formula; case; functional; remark; result
bare W(110); "surface W atom (bonded to 10 W, and to 2 C and Co of the adsorbate; 0.1 Å below the adsorbate-free surface's top heavy atom) beside intact adsorbed CoCp(CO)2, coverage 0.88 per nm²"; r2SCAN ΔSCF on r2SCAN+rVV10 geometries; "its lab check passed, but had no case like this; at best metastable, as a reacted form is lower"; "core-level W 4f7/2 binding energy (from the Fermi level, calibrated to one measured line) 30.93 eV; core-level W 4f7/2 binding-energy shift (relative to the substrate's own line) -0.46 eV; initial-state part of the W 4f7/2 shift (relative to the substrate's own line) -0.42 eV; final-state (screening) part of the W 4f7/2 shift (relative to the substrate's own line) -0.04 eV"
pristine Rh(111); "W atom (in F5W; bonded to 5 F, and to Rh of the surface) of the adsorbed product of the step WF6 → WF5* + F*, coverage 1.01 per nm²"; r2SCAN ΔSCF on r2SCAN+rVV10 geometries; "its lab check passed, but had no case like this; its calibration, in a metal, may not carry over; the product may have lower forms; less sure for a transition metal in a compound"; core-level W 4f7/2 binding energy (from the Fermi level, calibrated to one measured line) 34.26 eV
hydroxylated α-Al2O3 (0001) facet with bridge-bonded OH at a surface concentration of 15.3/nm²; "W atom (in Cl4W; bonded to 4 Cl, and to O of the surface) of the adsorbed product of the step O-H* + WCl5 → O-WCl4* + HCl, coverage 0.73 per nm²"; PBEsol ΔSCF on r2SCAN+rVV10 geometries; "its lab check passed, but had no case like this; its calibration, in a metal, may not carry over; the product may have lower forms; less sure, as electrons probably drifted into a level that the hole pulls down; about the mean of a spin-split line; less sure for a transition metal in a compound"; core-level W 4f7/2 binding energy (from the vacuum level of the adsorbate-free surface, calibrated to one measured line) 38.77 eV
clean GaN(10-10) slab; "W atom (in F5W; bonded to 5 F, and to N of the surface) of the adsorbed product of the step WF6 → WF5* + F*, coverage 1.01 per nm²"; PBEsol ΔSCF on r2SCAN+rVV10 geometries; "its lab check passed, but had no case like this; its calibration, in a metal, may not carry over; the product may have lower forms; less sure, as electrons probably drifted into a level that the hole pulls down; functionals disagree widely; less sure for a transition metal in a compound"; core-level W 4f7/2 binding energy (from the vacuum level of the adsorbate-free surface, calibrated to one measured line) 40.79 eV